DFT results

* thermal ALD of Ru on Ru(0001) from [RuCl2(CO)3]2, then HI, then H2, doses: 10 Pa for 2 s then 100 Pa for 10 s then 100 Pa for 10 s, with 5 s purges: a mean-field microkinetic model on optB88-vdW//rev-vdW-DF2 (worse than guessing on published processes) (remark: this model missed its lab check; the model has no sink for the precursor's carbon, so any that stays limits growth; self-limited growth) net Ru growth per cycle at 100 °C 0.79 atoms/nm², net Ru growth per cycle at 200 °C 1.7 atoms/nm², net Ru growth per cycle at 300 °C 2.5 atoms/nm²
* thermal ALD of RuSi on Ru/Si-terminated CsCl-type RuSi(110) from Ru(acac)3, then SiH4, then H2, doses: 10 Pa for 2 s then 100 Pa for 10 s then 100 Pa for 10 s, with 5 s purges, acac: acetylacetonate: a mean-field microkinetic model on r2SCAN+rVV10//rev-vdW-DF2 (worse than guessing on published processes) (remark: this model missed its lab check; the model has no sink for the precursor's carbon, so any that stays limits growth; saturation is unsure, as dense layers rebuild the surface; self-limited growth, off the film's composition, with solid SiO2 favoured) net Ru growth per cycle at 400 °C 0.28 atoms/nm², net Si growth per cycle at 400 °C 0.42 atoms/nm²